First-principles data

| Crystal | Symmetry | Case | Theory | Result |
|---|---|---|---|---|
| Sc2InN3 | P2/m, #10 | - | DFT-PBEsol | average of the 6 shortest interatomic distances from the In site 2.296 Å |
| V4RhAu3 | I4/mmm | on the lattice of Ta4RhAu3 | AM05 | density of states within about 0.2 eV of the Fermi energy 1.140 states/eV per atom; largest local magnetic moment (spin contribution) 0.000 Bohr magnetons |
| Cs5AuO2Se | P4/mmm, #123 | - | DFT-r2SCAN | average volume per atom 38 Å^3/atom |
| Y2CoGa3 | Cm, #8 | - | DFT-r2SCAN | mean distance between the Ga site and its first-shell neighbors 2.462 Å |